First-principles data

vdW-DF2 gives HexSH adsorbed on bare TiN(100) (molecular adsorbate, areal density 0.86 nm⁻²) a shortest S-Ti bond length between adsorbate and surface of 2.82 angstrom.